At the PET-MAD-S 1.6 (machine-learned potential) level, Ba6CdAu (space group I4/mmm) shows an elastic modulus C$_{44}$ of 8.04 GPa and a Hill-averaged Poisson ratio of 0.313. At the PET-OMat-S (machine-learned potential) level, Mg$_3$GaN$_3$ (space group P6$_3$/mmc, No. 194) shows an elastic modulus C$_{44}$ of 38.22 GPa, a Hill-averaged Poisson ratio of 0.297, a speed of sound (longitudinal, polycrystalline) of 6.905 km s⁻¹, a shear sound speed (polycrystalline) of 3.708 km s⁻¹ and a Debye temperature from elastic constants of 509.4 K. According to MACE-MPA-0 (machine-learned potential), Co$_3$Ni$_5$ (space group I$\bar{4}$m2, No. 119) (on the lattice of Rh3Ni5) has an elastic modulus C$_{44}$ of 93.11 GPa, a Hill-averaged Poisson ratio of 0.224, a speed of sound (longitudinal, polycrystalline) of 5.208 km s⁻¹, a shear sound speed (polycrystalline) of 3.107 km s⁻¹ and a Debye temperature from elastic constants of 443.2 K. According to vdW-DF-C09, LiVRhTl (space group F$\bar{4}$3m, No. 216) has an elastic modulus C$_{44}$ of 40.22 GPa, a Hill-averaged Poisson ratio of 0.390, a speed of sound (longitudinal, polycrystalline) of 4.317 km s⁻¹, a shear sound speed (polycrystalline) of 1.832 km s⁻¹ and a Debye temperature from elastic constants of 249.5 K. At the PET-OMat-S (machine-learned potential) level, LiTmS2 (space group R-3m) shows an elastic modulus C$_{44}$ of 18.77 GPa, a Hill-averaged Poisson ratio of 0.255, a speed of sound (longitudinal, polycrystalline) of 4.208 km s⁻¹, a shear sound speed (polycrystalline) of 2.413 km s⁻¹ and a Debye temperature from elastic constants of 295.0 K. According to PET-OMat-S (machine-learned potential), Ti$_8$NiHg$_3$ (space group P4/mmm, No. 123) has an elastic modulus C$_{44}$ of 75.13 GPa, a Hill-averaged Poisson ratio of 0.336, a speed of sound (longitudinal, polycrystalline) of 4.392 km s⁻¹, a shear sound speed (polycrystalline) of 2.182 km s⁻¹ and a Debye temperature from elastic constants of 280.8 K. At the PET-OMat-S (machine-learned potential) level, NbIr$_2$Al$_3$ (space group P4/mmm, No. 123) shows an elastic modulus C$_{44}$ of 118.1 GPa, a Hill-averaged Poisson ratio of 0.274, a speed of sound (longitudinal, polycrystalline) of 5.542 km s⁻¹, a shear sound speed (polycrystalline) of 3.091 km s⁻¹ and a Debye temperature from elastic constants of 417.5 K. At the PET-OMat-S (machine-learned potential) level, Nb$_2$Co$_3$Sn$_2$ (space group R3m, No. 160) shows an elastic modulus C$_{44}$ of 47.83 GPa, a Hill-averaged Poisson ratio of 0.380, a speed of sound (longitudinal, polycrystalline) of 4.997 km s⁻¹, a shear sound speed (polycrystalline) of 2.199 km s⁻¹ and a Debye temperature from elastic constants of 292.6 K. According to MACE-MPA-0 (machine-learned potential), CaCu$_2$Ga (space group R$\bar{3}$m, No. 166) has an elastic modulus C$_{44}$ of 13.60 GPa, a Hill-averaged Poisson ratio of 0.266, a speed of sound (longitudinal, polycrystalline) of 4.070 km s⁻¹, a shear sound speed (polycrystalline) of 2.299 km s⁻¹ and a Debye temperature from elastic constants of 282.2 K. According to MACE-MPA-0 (machine-learned potential), YTi$_2$Co$_3$ (space group P4/mmm, No. 123) has an elastic modulus C$_{44}$ of 34.13 GPa, a Hill-averaged Poisson ratio of 0.336, a speed of sound (longitudinal, polycrystalline) of 5.290 km s⁻¹, a shear sound speed (polycrystalline) of 2.631 km s⁻¹ and a Debye temperature from elastic constants of 356.6 K. According to GGA-PBEsol, Zr$_3$Ni$_3$Ge$_2$Si (space group P$\bar{6}$2m, No. 189) has an elastic modulus C$_{44}$ of 122.6 GPa, a Hill-averaged Poisson ratio of 0.290, a speed of sound (longitudinal, polycrystalline) of 6.027 km s⁻¹, a shear sound speed (polycrystalline) of 3.277 km s⁻¹ and a Debye temperature from elastic constants of 441.2 K. According to MACE-MPA-0 (machine-learned potential), YPd5Te (space group P4/mmm) has an elastic modulus C$_{44}$ of 41.89 GPa, a Hill-averaged Poisson ratio of 0.361, a speed of sound (longitudinal, polycrystalline) of 4.124 km s⁻¹, a shear sound speed (polycrystalline) of 1.923 km s⁻¹ and a Debye temperature from elastic constants of 242.8 K. At the PET-OMat-S (machine-learned potential) level, La$_3$Co$_2$N$_6$ (space group I4/mmm, No. 139) shows an elastic modulus C$_{44}$ of 19.39 GPa, a Hill-averaged Poisson ratio of 0.364, a speed of sound (longitudinal, polycrystalline) of 5.334 km s⁻¹, a shear sound speed (polycrystalline) of 2.470 km s⁻¹ and a Debye temperature from elastic constants of 349.1 K. According to SevenNet-0 (machine-learned potential), Cd5Zn2Se2Te5 (space group R3m) has an elastic modulus C$_{44}$ of 10.00 GPa, a Hill-averaged Poisson ratio of 0.370, a speed of sound (longitudinal, polycrystalline) of 3.076 km s⁻¹, a shear sound speed (polycrystalline) of 1.397 km s⁻¹ and a Debye temperature from elastic constants of 147.0 K. At the GGA-PBEsol level, Ti$_2$CrIr$_2$NiGa$_2$ (space group P$\bar{4}$m2, No. 115) shows an elastic modulus C$_{44}$ of 122.0 GPa, a Hill-averaged Poisson ratio of 0.346, a speed of sound (longitudinal, polycrystalline) of 5.258 km s⁻¹, a shear sound speed (polycrystalline) of 2.554 km s⁻¹ and a Debye temperature from elastic constants of 359.4 K. According to GGA-PBEsol, BaCrSe$_3$ (space group Pm$\bar{3}$m, No. 221) (on the lattice of BaMoSe3) has an elastic modulus C$_{44}$ of 14.58 GPa, a largest local spin magnetic moment μ$_{spin}$ of 2.730 μB, a Hill-averaged Poisson ratio of 0.419, a speed of sound (longitudinal, polycrystalline) of 3.327 km s⁻¹, a shear sound speed (polycrystalline) of 1.241 km s⁻¹ and a Debye temperature from elastic constants of 144.0 K. At the PET-OMat-S (machine-learned potential) level, La2Pt4Al3Si (space group P-4m2) shows an elastic modulus C$_{44}$ of 43.38 GPa, a Hill-averaged Poisson ratio of 0.425, a speed of sound (longitudinal, polycrystalline) of 3.784 km s⁻¹, a shear sound speed (polycrystalline) of 1.363 km s⁻¹ and a Debye temperature from elastic constants of 171.6 K. At the SevenNet-l3i5 (machine-learned potential) level, LaFe$_2$CoC (space group P4/mmm, No. 123) shows an elastic modulus C$_{44}$ of 18.85 GPa and a Hill-averaged Poisson ratio of 0.412. According to MACE-MPA-0 (machine-learned potential), Hf$_3$VNi$_4$ (space group P4/mmm, No. 123) has an elastic modulus C$_{44}$ of 47.75 GPa, a Hill-averaged Poisson ratio of 0.377, a speed of sound (longitudinal, polycrystalline) of 4.135 km s⁻¹, a shear sound speed (polycrystalline) of 1.838 km s⁻¹ and a Debye temperature from elastic constants of 249.6 K. According to r²SCAN, UPtSb (space group P6$_3$/mmc, No. 194) (remark: doubtful) has an elastic modulus C$_{44}$ of 51.05 GPa and a Hill-averaged Poisson ratio of 0.418. At the PET-OMat-S (machine-learned potential) level, MnCo$_4$In$_5$ (space group P4/mmm, No. 123) shows an elastic modulus C$_{44}$ of 65.27 GPa, a Hill-averaged Poisson ratio of 0.317, a speed of sound (longitudinal, polycrystalline) of 4.131 km s⁻¹, a shear sound speed (polycrystalline) of 2.140 km s⁻¹ and a Debye temperature from elastic constants of 284.7 K. At the MACE-MPA-0 (machine-learned potential) level, Fe4Co3Pd (space group I4/mmm) (remark: doubtful: it relaxed to a cell whose proportions differ from the given one's by over 8%) shows an elastic modulus C$_{44}$ of 128.6 GPa, a Hill-averaged Poisson ratio of 0.322, a speed of sound (longitudinal, polycrystalline) of 5.916 km s⁻¹, a shear sound speed (polycrystalline) of 3.031 km s⁻¹ and a Debye temperature from elastic constants of 438.1 K. According to PET-OMat-S (machine-learned potential), CdS (cadmium sulfide) (space group P4$_2$/mnm, No. 136) has an elastic modulus C$_{44}$ of 13.59 GPa and a Hill-averaged Poisson ratio of 0.377. Experiment gives CdS (hexagonal, P63mc) a Poisson's ratio of 0.38 (polycrystal, 293 K). According to PET-OMAD-S (machine-learned potential), KCdBiBr$_6$ (space group P312, No. 149) has an elastic modulus C$_{44}$ of 4.37 GPa, a Hill-averaged Poisson ratio of 0.347, a speed of sound (longitudinal, polycrystalline) of 2.032 km s⁻¹, a shear sound speed (polycrystalline) of 0.983 km s⁻¹ and a Debye temperature from elastic constants of 99.96 K.